| Crystal | Symmetry | System | Theory | Remark | Result |
|---|---|---|---|---|---|
| C11b Cr2Al | I4/mmm | Si substituting for Cr, 1 in 18 | HSE06 | - | substitution energy -0.77 eV |
| In5P2AsSb2(100) surface | Imm2 | 8.7 Å film | LDA | doubtful: it includes the strain energy of another functional's geometry | surface energy 0.59 J/m² |
| SnGe15 | P-42m | - | r2SCAN | - | density of states within about 0.4 eV of the Fermi level 0.028 states/eV per atom |
| Hf3PAs | Cmcm | - | PBEsol | - | volume 19.0 Å³ per atom |
| Ir5Al | Cmmm | iron substituting for iridium (FeIr) (site 1 of 3), 1 in 30 | LDA | - | density of states within about 0.4 eV of the Fermi level 0.929 states/eV per atom; spin polarisation near the Fermi level -2.89 %; net spin moment of the cell 2.098 μB; largest spin moment on one atom 2.143 μB |
| Ga2Al6N7P | P3m1 | neutral Al-on-Ga antisite (next to 4 N), 48-atom cell, from the pure elements | r2SCAN | - | defect formation energy -1.90 eV |
| Mn4GaGe3 | R3 | neutral Ge vacancy, 32-atom cell | r2SCAN | - | density of states within about 0.4 eV of the Fermi level 0.486 states/eV per atom; spin polarisation near the Fermi level -43.89 %; net spin moment of the cell 41.1 μB; largest spin moment on one atom 3.105 μB |
| MgAgBi(001) surface | P4/nmm | 13.7 Å film | LDA | doubtful | work function 3.71 eV |
| Pt5Cu | P4/mmm | neutral O interstitial, 24-atom cell | HSE06 | - | density of states within about 0.4 eV of the Fermi level 0.931 states/eV per atom |
| V4N2PAs(11-20) surface | P-6m2 | 6.0 Å film | optB88-vdW | - | work function 4.75 eV |
| Sb4SeTe5 | Imm2 | - | OFR2 | - | density of states within about 0.4 eV of the Fermi level 0.610 states/eV per atom |
| Ag4CuZn5(110) surface | P4/mmm | 4.2 Å film | PET-MAD-S 1.6 (machine-learned potential) | - | surface energy 0.96 J/m² |